{"compound": "RhCl₂ adsorbed on (110)-oriented, Al/Rh-terminated RhAl after prior adsorption of 6.9 Al(CH₃) per nm²", "system": "1.01 nm² surface supercell", "method": "rev-vdW-DF2", "remark": "an adsorbed state may be short-lived; only a state on top of the layer, and a chemisorbed one may have been missed", "longest Rh-Cl bond length in the adsorbate [Å]": 2.26}